Computed values

Within HSE06 hybrid DFT, SnPtS4 [Pma2, No. 28] is found to have an energy relative to the Imma order of -10.69 meV/atom.
Within r2SCAN meta-GGA, Zr2SeS [Aem2, No. 39] (remark: doubtful: it includes the strain energy of another functional's geometry) is found to have an energy relative to the Imma order of -7.680 meV/atom.
Within r2SCAN50, Cs2Rb2TeSe [Aem2, No. 39] (remark: doubtful: it includes the strain energy of another functional's geometry) is found to have an energy relative to the Imma order of 0.259 meV/atom.
Pb2SeTe [P4/mmm, No. 123] was studied in GGA-PBEsol, where its energy relative to the Imma order equals 13.87 meV/atom.